SrAl2GeO6 in C2/c, Ga substitutional on Ge (GaGe) | r2SCAN with HSE06 band edges (remark: further charges may be stable) | unpaired electron count at charge 0 1 | unpaired electron count at charge -1 0.00
Ba2MgAs2 in Cmc2_1, vacant Mg site (VMg) | r2SCAN+rVV10 with HSE06 band edges | unpaired electron count at charge -1 1 | unpaired electron count at charge -2 0.00